- C2AsPTe, freestanding sheet: PBE (remark: doubtful: it includes the strain energy of another functional's geometry) mixing energy relative to isostructural C2As2Te and C2P2Te sheets -12.05 meV atom⁻¹